Simulation summary

amorphous SiO2 surface with OH at an areal density of 4.1 nm⁻², C atom (bonded to 3 H and O; one of 4 alike) of intact adsorbed Ti(OMe)4, adsorbed at a surface density of 0.69 × 10¹⁴ per cm² by HSE06 ΔSCF on r2SCAN+rVV10 geometries (remark: its lab check passed, but had no case like this; one small patch, and a learned potential made the glass; the surface is metastable, as it has a lower form) -> C 1s core-electron binding energy (CEBE) from the adsorbate-free substrate's vacuum level on a scale anchored to one measured line 292.17 eV